| Compound | Space group | Functional | Result |
|---|---|---|---|
| Pd₁₅PtIn₄ | No. 123 | DFT (r2SCAN) | mean interband ε2 from 800 to 2500 nm 50 |
| Na₂CaNpBr₈ | No. 10 | r2SCAN+rVV10 | energy of formation -1.8 eV/atom |
| Ra₂YbRuO₆ | No. 225 | DFT (r2SCAN) | mean electron mass 12.00 m_e |
| Ba2Mg2Bi2Sb | C2/m | r2SCAN+rVV10 | nearest neighbours (Mg–Sb) 2.72 Å; nearest neighbours (Mg–Bi) 2.96 Å; nearest neighbours (Ba–Sb) 3.41 Å |
| Y₃Pd₇ | No. 12 | DFT (r2SCAN) | elastic constant (C46) 2.0 GPa |
| Pr₃Cu₄Sn₄ | No. 71 | DFT (r2SCAN) | energy of formation -0.6 eV/atom |
| NaCu₂HgCl₆ | No. 15 | r2SCAN+U+rVV10 | magnetisation 0.049 T; spin polarisation at Fermi level -100 % |
| CaLaRh₄Sn₂ | No. 187 | DFT (r2SCAN) | states at Fermi level with spin-orbit coupling 0.58 per eV per atom |
| Sc₂NiAg | No. 225 | DFT (r2SCAN) | unscreened plasma energy of free electrons 5.52 eV; lowest plasmon 5.60 eV; sunlight absorbed by an opaque piece 41 %; daylight through a 10 nm film 38 %; mean interband ε2 from 800 to 2500 nm 11 |
| CaCoPtGe2 | I-4m2 | DFT (r2SCAN) | energy of formation -0.6 eV/atom |
| Ba₃Y₂F₁₂ | No. 127 | DFT (r2SCAN) | field gradient Vzz (Y) -7.17 ×10²¹ V/m²; field gradient's asymmetry (Y) 0.18 |
| Cd3BeTe4 | P-43m | r2SCAN+rVV10 | mean Bader basin volume (Cd) 24.3 Å³; mean Bader basin volume (Be) 3.3 Å³; mean Bader basin volume (Te) 43.3 Å³ |
| Cs₄KHg₃F₁₂ | No. 229 | hybrid DFT (HSE06) | calculated gap of one spin 4.30 eV |
| CsLiMgS₂ | No. 12 | r2SCAN+rVV10 shifted to the HSE06 gap | refractive index at long wavelengths 1.94; electronic permittivity 3.78; refractive index at 589 nm 2.00; birefringence at long wavelengths 0.013; birefringence at 589 nm 0.013; Abbe number 24 |
| Ag₂NiF₆ | No. 136 | r2SCAN+U | mean Bader charge (Ag) 1.28 e; mean Bader charge (Ni) 1.55 e; mean Bader charge (F) -0.68 e |
| LiInCl₂ | No. 46 | r2SCAN+rVV10 shifted to the HSE06 gap | refractive index at 589 nm (along a) 2.05; refractive index at 589 nm (along b) 2.13; refractive index at 589 nm (along c) 2.48 |